Q: What does PBE give for a (100)-oriented surface of AlGa2As2Sb (space group Imm2) (thickness t = 4.2 Å)?
A: The surface formation energy is 0.45 J/m^2.

Task: estimate the LDA result for the (10-10) surface of WN (space group P63mc) (5.0 Å film).
Answer: surface formation energy 1.60 J/m^2

Q: What does SevenNet-0 (machine-learned potential) give for a (11-20)-oriented surface of AlScO3 (space group R3c) (thickness t = 10.1 Å)?
A: The surface formation energy is 1.40 J/m^2.

Q: What does MACE-MPA-0 (machine-learned potential) give for a (11-20)-oriented surface of ZrHfC2 (space group P-6m2) (thickness t = 6.7 Å)?
A: The surface formation energy is 2.64 J/m^2.

Task: estimate the PBE result for a (110)-oriented surface of chalcopyrite MgSiAs2 (thickness t = 10.5 Å).
Answer: surface formation energy 0.62 J/m^2

Q: What does PET-MAD-S 1.6 (machine-learned potential) give for the (110) surface of Rb2ClBr (space group P4/mmm) (14.5 Å film)?
A: The surface formation energy is 0.20 J/m^2.

Task: estimate the PBE result for a (001)-oriented surface of NiCoFe2 (space group Cmcm) (thickness t = 4.1 Å).
Answer: surface formation energy 1.98 J/m^2

Task: estimate the PET-OMat-S (machine-learned potential) result for a (10-10)-oriented surface of Cr2Ta (space group P63/mmc) (thickness t = 8.4 Å).
Answer: surface formation energy 3.11 J/m^2

Task: estimate the SevenNet-l3i5 (machine-learned potential) result for the (11-20) surface of In5Sb4Bi (space group R3m) (4.6 Å film).
Answer: surface formation energy 0.25 J/m^2

Task: estimate the PBE result for the (11-20) surface of CaGa2P2 (space group P63/mmc) (7.7 Å film).
Answer: surface formation energy 0.81 J/m^2

Task: estimate the PBE+D3(BJ) result for a (11-20)-oriented surface of CuPt-ordered Ga2AsSb (space group R3m) (thickness t = 4.2 Å) (remark: doubtful: it includes the strain energy of another functional's geometry).
Answer: surface formation energy 0.55 J/m^2

Q: What does PBE give for the (010) surface of In2GaAlN4 (space group Cm) (5.0 Å film)?
A: The surface formation energy is 1.51 J/m^2.

Task: estimate the AM05 result for the (110) surface of cubic SbNa3 (space group Fm-3m) (10.7 Å film) (remark: doubtful: it includes the strain energy of another functional's geometry).
Answer: surface formation energy 0.39 J/m^2

Q: What does PBE give for the (010) surface of CdHgZnTe3 (space group Cm) (9.2 Å film)?
A: The surface formation energy is 0.16 J/m^2.

Q: What does LDA give for the (101) surface of CuBi2 (space group I4/mcm) (11.0 Å film) (remark: doubtful: it includes the strain energy of another functional's geometry)?
A: The surface formation energy is 0.44 J/m^2.

Q: What does r2SCAN give for a (100)-oriented surface of MoSi2-type CuHf2 (space group I4/mmm) (thickness t = 6.3 Å) (remark: doubtful: it includes the strain energy of another functional's geometry)?
A: The surface formation energy is 2.24 J/m^2.

Task: estimate the LDA result for a (001)-oriented surface of ZnSb2 (space group Pa-3) (thickness t = 16.4 Å).
Answer: surface formation energy 0.39 J/m^2

Q: What does PBEsol give for a (100)-oriented surface of Pb2Ru (space group P42/mnm) (thickness t = 6.7 Å)?
A: The surface formation energy is 0.91 J/m^2.

Q: What does LDA give for the (11-20) surface of InGaNAs (space group P3m1) (5.7 Å film) (remark: doubtful: it includes the strain energy of another functional's geometry)?
A: The surface formation energy is 0.81 J/m^2.

Q: What does LDA give for a (001)-oriented surface of CdCl2 (space group Pnnm) (thickness t = 9.7 Å) (remark: doubtful: it includes the strain energy of another functional's geometry)?
A: The surface formation energy is 0.48 J/m^2.

Task: estimate the PBE+D3(BJ) result for the (110) surface of zinc-blende GaP (space group F-43m) (5.8 Å film) (remark: doubtful: it includes the strain energy of another functional's geometry).
Answer: surface formation energy 1.07 J/m^2
Experimentally, the (110) surface of GaP (F-43m) has a surface energy of 1.9 J/m² (zinc-blende, (110) face).

Task: estimate the MACE-MPA-0 (machine-learned potential) result for a (010)-oriented surface of WNb (space group Cmme) (thickness t = 9.1 Å).
Answer: surface formation energy 2.67 J/m^2

Task: estimate the MACE-MPA-0 (machine-learned potential) result for a (11-20)-oriented surface of Pb2STe (space group R-3m) (thickness t = 6.5 Å).
Answer: surface formation energy 0.40 J/m^2

Q: What does MACE-MPA-0 (machine-learned potential) give for a (110)-oriented surface of fcc Co (thickness t = 9.8 Å)?
A: The surface formation energy is 2.62 J/m^2.
As measured, Co (Fm-3m) has a mean surface energy of 2.282 J/m² (high temperature, near melting point).